| crystal | space group | system | functional | mean density of states in a window of roughly ±0.4 eV centred on EF [states/eV per atom] |
|---|---|---|---|---|
| PdAu | R-3m | Zn_{Au} defect, 1 in every 16 substituted | DFT (PBE) | 0.563 |